Computed values

Calculations on an isolated sheet of WSSe with GGA-PBEsol (remark: doubtful) yield an ionization energy of 5.8 eV.
Calculations on SnMoS₂Te₂ (space group P6̄m2, hexagonal) with DFT-LDA (remark: without LO-TO splitting) yield a highest zone-center phonon of 329 cm⁻¹.